| Compound | Case | Method | Remark | Result |
|---|---|---|---|---|
| hydroxylated (101) surface of α-cristobalite SiO₂, 4.9 OH nm⁻², all single silanols | reaction La-O-H* + HfCl4 → La-O-HfCl3* + HCl (next cycle's ligand exchange; following O-H* + LaCp3 → O-La(C5H5)2* + CpH and then O-La(C5H5)2* + H2O → O-La(C5H5)(OH)* + CpH and then O-La(C5H5)(OH)* + H2O → O-La(OH)2* + CpH; the grafted La is bonded to two O and two OH of the surface), 1.63 nm² cell | transition-state theory on RPBE//r²SCAN+rVV10 | r2SCAN+rVV10 missed its lab check on barriers; a higher saddle may lie on the way; a lower path may exist; other bonds change too; the products lie above the transition state; the reference surface relaxed to a lower form | common logarithm of the rate constant in s⁻¹ for the adsorbed reactant to cross the barrier at 100 °C -5.9; common logarithm of the rate constant in s⁻¹ for the adsorbed reactant to cross the barrier at 200 °C -1.9; common logarithm of the rate constant in s⁻¹ for the adsorbed reactant to cross the barrier at 300 °C 0.8; common logarithm of the rate constant in s⁻¹ for the adsorbed reactant to cross the barrier at 400 °C 2.7 |
| Si(100) 2×1 with both atoms of every dimer bearing one F | etch step (*Ge)SiF3 + *Ge-F → *Ge + *Ge + SiF4(g) (SiF4 leaving, with a neighbour's F; once the site has reacted with 2 F2; Ge in place of three of the site's Si neighbours), 1.18 nm² cell | transition-state theory on RPBE//r²SCAN+rVV10 | r2SCAN+rVV10 missed its lab check on barriers | log10(k/s⁻¹) for barrier crossing at 25 °C 5.4; log10(k/s⁻¹) for barrier crossing at 250 °C 8.6; log10(k/s⁻¹) for barrier crossing at 600 °C 10.4 |
| otherwise H-covered Si(110) | reaction CH3* + H* → CH4(g) (recombinative desorption) at two top atoms that surface each other across a trough (Si-CH3 and Ge-H), 1.25 nm² cell | transition-state theory on HSE06-D3(BJ)//r²SCAN+rVV10 with a CCSD(T) cluster correction | r2SCAN+rVV10 missed its lab check on barriers | log10 of the rate constant of crossing the barrier in s⁻¹ (from the start of the path, 400 °C) -8.9; log10 of the rate constant of crossing the barrier in s⁻¹ (from the start of the path, 600 °C) -3.9; log10 of the rate constant of crossing the barrier in s⁻¹ (from the start of the path, 800 °C) -0.7; log10 of the rate constant of crossing the barrier in s⁻¹ (from the start of the path, 1000 °C) 1.5 |